Computed values

r²SCAN molecular dynamics run on clean Si₀.₅Ge₀.₅(100)-p(2×2) surface with buckled dimers, one impact of a neutral 35 eV Ar atom, incident along the normal, aimed at a point 0.1 Å from the highest Si atom, on a line that passes 0.10 Å from Si 0.9 Å below the top and 1.97 Å from Ge 3.1 Å below the top, slab at 0 K (remark: not checked against measurements; the slab is thin for this impact; one trajectory, not a mean) finished: exit energy of the reflected Ar = 1.75 eV, kinetic energy of reflected argon normalised to its impact energy (E/E_0) = 5.0 %, outgoing angle of the reflected argon atom with respect to the surface normal = 21 °, angle between the incident and final velocities of the scattered Ar = 159 °
r²SCAN+rVV10 run on amorphous HfO₂ with a surface OH density of 6.7 nm⁻², band of the O-H stretch of OH bonded to two Hf (one mode per cell) at the reacting site before the step O-H* + HfCl4 → O-HfCl3* + HCl, in-plane cell area of 1.2 nm² (remark: one small patch, and a learned potential made the glass) finished: mean length of the bonds involved in the stretch = 0.961 angstrom, interatomic force constant along the bond axis, from the Cartesian Hessian = 49.7 eV/Å²
RPBE//rev-vdW-DF2 run on the reaction Mo(CH2CHCH2)Cp(CO)2* → MoCp(CO)2* + CH2CHCH2* on Mo(321) precovered with 1.8 CH2CHCH2 per nm², 1.67 nm² cell (remark: the layer rearranges into a higher form than its reference, and a lower one may exist; an adsorbate's ring lies on the surface, and has nearly left its metal; the barrier may be far too high, as the path may not begin at the reactant's lowest pose; the search may have missed a lower arrangement of the layer; the saddle is mainly another motion than the bond's breaking) finished: transition-state energy relative to the adsorbed reactant = 0.65 eV
r²SCAN run on amorphous oxide of In and Ga in the atomic ratio 3:1, Ga atom (neighbours O at 1.82, 1.83, 1.83 and 1.94 Å; nearest metal In at 3.06 Å; 3.17 Å from the defect) at interstitial H (charge +1; as a hydroxyl; nearest metals Ga at 2.5 Å, In at 2.5 Å, Ga at 2.7 Å, In at 2.7 Å and Ga at 3.0 Å) (remark: such values missed their lab check; a learned potential made the glass; includes a lasting rearrangement of the glass) finished: ⁷¹Ga quadrupolar coupling constant C_Q = 26.2 MHz, EFG tensor asymmetry = 0.06
PBEsol on HSE06 geometries run on α-Al2O3 (space group R-3c), interstitial Pt, charge +1, spin 1/2, about C1 symmetry, nucleus: O with 4 Al at 1.91 to 2.03 Å and 1 Pt at 2.31 Å, 2.31 Å from the atom with the most spin finished: isotropic hyperfine interaction with the oxygen-17 nucleus = -57.8 MHz, ¹⁷O dipolar hyperfine coupling T (A∥ = a_iso + 2T) = -14.4 MHz, electric quadrupole interaction constant eQV_zz/h of O-17 = 1.57 MHz, Voronoi spin population of the atom = 0.091 electrons
r²SCAN run on Ca1 F2 (space group Fm3̄m), interstitial nickel atom (Niᵢ), ground-state configuration along the migration path (remark: a rival form or path lies close; not checked against measurements) finished: relaxation volume for q = +2, E_F at the VBM = 18.6 Å3, relaxation volume in charge state +2 with the Fermi level at the conduction band minimum = 40.1 Å3
HSE run on intact Si-O bond near the HfO₂/Si interface on the (001) face, 0.1 Å into the Si from interface 2, the lower (001) face of Si against HfO2, total charge 0, reaction: Si-O + H2 → Si-H + H-O (remark: one path at one site in one model; the products have a lower arrangement; not checked against measurements) finished: final-state energy relative to the isolated neutral site and gas-phase H₂ = 1.87 eV
rev-vdW-DF2 run on Al(C₂H₅)₂F on Al-terminated Ni₂Al₃(101̄1) (remark: this method missed its lab check) finished: energy of adsorption (negative = exothermic) = -1.89 eV, reaction energy to form it from solid aluminum and gaseous CH₄, HF and H₂ = -0.37 eV
ωB97M-V/C-PCM//B3LYP-D4 with no outer waters run on the aqueous equilibrium [Zr(OH)2(H2O)6]²⁺ + C3H6O3 ⇌ [Zr(C3H4O3)(H2O)6]²⁺ + 2 H2O, ligand, in any protonation state: L-lactate (remark: not checked against measurements, and ωB97M-V/SMD's mean absolute error on binding constants is 9.3 log units) finished: log K_eq at 25 °C = 3.8
HSE06 ΔSCF on r²SCAN+rVV10 geometries run on clean AlN(101̄0), C atom (bonded to H and 2 C; 3.5 Å above the adsorbate-free surface's top heavy atom) of adsorbed Pt(MeCp)Me3 (with a ligand detached from its metal), at a coverage of 1.08/nm² (remark: not checked against measurements; partly dissociated, with a bond stretched by over 18%) finished: core-level C 1s binding-energy shift (relative to C bonded to H, 2 C and Pt in gaseous Pt(MeCp)Me3, 1.43, 1.43 and 2.33 Å from its heavy neighbours) = -1.00 eV
r²SCAN run on amorphous oxide of Ga and Zn in the atomic ratio 5:1, Ga atom (bonded to 4 O at 1.82 to 1.89 Å), defect-free, melt-quenched sample 4 (remark: such values missed their lab check; a learned potential made the glass) finished: ⁷¹Ga quadrupolar coupling constant C_Q = -14.7 MHz, EFG tensor asymmetry = 0.75
PBEsol ΔSCF on r²SCAN+rVV10 geometries run on O-precovered Ru(0001) (0.25 ML, hcp sites, 2×2), Br atom (bonded to Ti, and to 2 Ru of the surface; Br-Ti 2.86 Å, Br-surface Ru 2.61 to 2.62 Å) of intact adsorbed TiBr4, at a coverage of 0.99/nm² (remark: not checked against measurements; partly dissociated, with a bond stretched by over 18%; at best metastable, as a reacted form is lower; a bond of the surface opens) finished: Br 3d5/2 BE shift (after adding the work function of the surface without adsorbates, reference: Br attached to Ti in TiBr₄ vapor) = -1.66 eV
r²SCAN run on amorphous Ga₂O₃, Ga atom (neighbours O at 1.81, 1.85, 1.87 and 1.88 Å; nearest metal Ga at 2.81 Å; 2.11 Å from the defect) at an O vacancy (charge +2; the missing O was bonded to 3 Ga; nearest metals Ga at 2.1 Å, Ga at 2.2 Å, Ga at 3.0 Å, Ga at 3.1 Å and Ga at 3.3 Å) (remark: not checked against measurements; a learned potential made the glass; without the cell's charged background, about 0.2 eV higher per unit of positive charge; with the core hole its sign may differ) finished: Ga 1s XPS binding energy shift (initial-state approximation) referenced to the mean of all Ga sites in the defect-free film = 0.61 eV, change in the atom's initial-state Ga 1s binding energy on introducing the defect = 0.73 eV
PBEsol on HSE06 geometries run on 4H-SiC, complex formed by a titanium atom occupying a silicon lattice site and an interstitial nitrogen atom (Ti_Si–Nᵢ), 4H polytype, charge 0, spin 1/2, on the quasi-cubic site of Si, about Cs symmetry, nucleus: Si with 4 C at 1.85 to 1.89 Å, 2.65 Å from the atom with the most spin, mean of 2 alike finished: Voronoi spin population of the atom = 0.059 electrons
rev-vdW-DF2 run on SiH₂CH₃ adsorbed on the PF₃-precovered (2.6 nm⁻²), Ni/Si-terminated NiSi(111) surface, in-plane cell area 1.16 nm² (remark: this method missed its lab check on clean surfaces; the layer rearranges into a higher form than its reference, and a lower one may exist) finished: formation energy taking CH₄(g), SiH₄(g) and H₂(g) as reference states = -0.43 eV, E_ads − E_ads(clean surface), positive if weaker = 0.29 eV
DFT-LDA run on Pca2₁ HfO₂ with 6.25% Lu on cation sites, compensated by vacancies on 1.56% of O sites, (001) epitaxial film, +2% biaxial strain, alloy modeled by one Hf₃₀Lu₂O₆₃ SQS (remark: not checked against measurements) finished: unit-cell parameter a = 5.292 angstrom, b-axis length = 5.087 angstrom, c-axis lattice constant = 4.956 angstrom
harmonic transition-state theory on rev-vdW-DF2 run on Si₂H₆* dissociation to SiH₃SiH₂* + H* on the (111) face of Si-terminated NiSi₂ carrying 1.7 PF₃ per nm², in-plane cell area 1.15 nm² (remark: this method missed its lab check on clean surfaces' barriers; an adsorbed state may be short-lived) finished: log10 of the reverse rate constant in s⁻¹ at 300 °C, per site at unit coverages = 1.1
r²SCAN-D4/SMD//B3LYP-D4 run on the aqueous cleavage of the Si-H bond of SiH2(NH2)-H (a cluster model of hydrogen-rich nitride or polysilazane) by HF, 3 further explicit waters, etchant at 1 mol/L, associative path (remark: this method missed its lab check; probably overstates the barrier, as another protonated group would leave first) finished: ΔG‡(25 °C, largest rise from reactants or any earlier minimum) = 78.7 kJ/mol, log10 of the per-bond transition state theory rate in s⁻¹ at 25 °C in 1 M etchant = -1.0
ωB97M-V/SMD//B3LYP-D4 run on the second transition state in the aqueous cleavage of the Ga-O bond of Ga(OH)2(H2O)-OSn(OH)3 (a cluster model of an oxide of In, Ga, Zn or Sn, such as IGZO or ITO) by H2O2 (keeping its O-O bond), 3 further explicit waters, etchant at 1 mol/L, a path on which the metal first binds the new group; at this point: Ga-O breaks finished: Wiberg bond index (WBI) for the Ga-O bond to the departing group = 0.18
r²SCAN run on amorphous mixed oxide of indium, gallium and zinc in the atomic proportions 4:2:3, Ga atom (with a share of the trapped electrons; neighbours O at 1.84, 1.90 and 2.02 Å; nearest metal Zn at 2.50 Å; 1.49 Å from the defect) at an O vacancy (charge 0; the missing O was bonded to 1 In, 1 Ga and 2 Zn; nearest metals Ga at 1.5 Å, Zn at 1.7 Å, Zn at 2.1 Å, In at 2.4 Å and Zn at 3.4 Å) (remark: a learned potential made the glass) finished: increase in s-electron count within the atomic sphere relative to the same atom without the defect = 0.11
HSE run on stibnite Sb₂S₃, niobium atom occupying an antimony lattice site (NbSb), 4c Wyckoff site, 5 S neighbors, mean distance 2.70 Å finished: minimum Nb–S interatomic distance in charge state -2 = 2.40 angstrom, Nb displacement from the ideal lattice site, charge state -2 = 0.20 angstrom, minimum Nb–S interatomic distance in charge state -4 = 2.43 angstrom, Nb displacement from the ideal lattice site, charge state -4 = 0.29 angstrom
HSE06 ΔSCF on r²SCAN geometries run on zinc-blende AlAs (space group F-43m), C on As's site next to O on As's site, charge 0, atom: Al with 1 C at 1.94 Å and 2 As at 2.45 Å, 1.9 Å from the defect (remark: such values missed their lab check, which had only other elements; one k-point can split like atoms by about 0.3 eV) finished: Al 2p core-level shift relative to the perfect crystal = 0.59 eV
ωB97M-V/SMD//B3LYP-D4 run on the second transition state in the aqueous cleavage of the Si-O bond of Si(OSi(OH)3)2F-OSi(OH)3 (a cluster model of SiO2) by OH⁻, 3 further explicit waters, etchant at 1 mol/L, associative path; at this point: H transfer finished: Wiberg bond index (WBI) for the Si-O bond to the departing group = 0.57, IAO charge on the central Si atom = 1.93 e, IAO charge q(O) of the leaving atom = -1.01 e
HSE run on zircon-type ZrSiO₄, platinum atom occupying a zirconium lattice site (PtZr) (remark: this charge state isn't settled) finished: minimum Pt–O interatomic distance in charge state +2 = 1.95 angstrom, Pt displacement from the ideal lattice site, charge state +2 = 0.46 angstrom, minimum Pt–O interatomic distance in charge state +1 = 1.96 angstrom, Pt displacement from the ideal lattice site, charge state +1 = 0.44 angstrom, minimum Pt–O interatomic distance in charge state 0 = 1.96 angstrom, Pt displacement from the ideal lattice site, charge state 0 = 0.46 angstrom